DFT results

Calculations on RhNiAgTi3 (Amm2) (on the lattice of RhNiAgAl3) with r²SCAN yield a DOS near EF (about ±0.2 eV) of 1.142 states/eV per atom. With r²SCAN, we obtain for the barium vanadium manganese phosphide BaVMnP₂ (C2, #5) (remark: doubtful) a mean atomic volume of 20.9 Å³ per atom. With r²SCAN, we obtain for the lead iron tantalum oxide Pb₂FeTaO₆ (Pmm2, #25) (+2% uniaxial strain along [001]) (remark: not the ground state) a maximum distance from Pb to its first-shell neighbors of 3.280 angstrom. Calculations on CrPt₅ intermetallic (Pm, #6) (on the lattice of CrAu5) with PBEsol yield a DOS near EF (about ±0.4 eV) of 1.395 states/eV per atom and a maximum site-projected spin moment of 2.886 μB. With r²SCAN, we obtain for W₂MoSiC₄ (P3m1, #156) (-3% biaxial strain in the (0001) plane, other dimensions held) an average nearest-neighbor distance ⟨dNN⟩ of 1.930 angstrom, a smallest first-neighbour distance of silicon of 1.833 angstrom and a maximum distance from Si to its first-shell neighbors of 1.895 angstrom. With r²SCAN, we obtain for TiTaRe2Mo2 (Imm2) (at 10 GPa) a maximum distance from Mo to its first-shell neighbors of 2.569 angstrom and a relative volume change of -3.495 %. Calculations on Na₂SnBrI₃ (I4mm, #107) with PBEsol yield a harmonic mean of the directional hole effective masses of 0.114 mₑ. Calculations on SnMoS₂Se₂ (Pm, #6) (at 2 GPa) with r²SCAN+rVV10 yield a DOS near EF (about ±0.2 eV) of 0.307 states/eV per atom. With EV93, we obtain for CoPt₂Cu₂Al intermetallic (Fmm2, #42) (at 3 GPa) a magnetic moment of 0.24 Bohr magnetons per atom. With LDA, we obtain for Sr4Te3S (Pm-3m) a calculated energy gap of 1.58 eV. Calculations on the cadmium cobalt fluoride CdCoF₅ (Immm, #71) (+3.6% shear strain between [010] and [001]) with r²SCAN (remark: doubtful: two programs disagree under PBEsol) yield a magnetic moment of 0.57 Bohr magnetons per atom. With PBEsol+SOC, we obtain for the manganese ruthenium gold antimonide Mn₂RuAuSb₂ (P4̄m2, #115) a DOS near EF (about ±0.2 eV) of 0.500 states/eV per atom, a maximum site-projected spin moment of 3.586 μB and a largest absolute orbital contribution to an atom's magnetic moment of 0.062 μB. Calculations on CoPdPt intermetallic (Imm2, #44) with PBEsol yield a magnetic moment of 0.89 Bohr magnetons per atom. Measurements on MgSe (zinc blende, F-43m) find a band gap of 4.05 eV (300 K). Calculations on NiAs-type MgSe (P63/mmc) with PBEsol yield a calculated direct gap Eg,dir of 2.364 eV. Calculations on the cesium yttrium thallium telluride CsY₂TlTe₄ (P6̄m2, #187) with DSH yield a calculated energy gap of 1.93 eV. With LDA, we obtain for the rubidium palladium fluoride RbPdF₆ (R3̄m, #166) a DOS near EF (about ±0.2 eV) of 1.283 states/eV per atom.